Compound, Symmetry, Functional, Remark, Enthalpy of formation [eV atom⁻¹]
TaVO5, Pmn21, r2SCAN meta-GGA, doubtful: it includes the strain energy of another functional's geometry, -2.75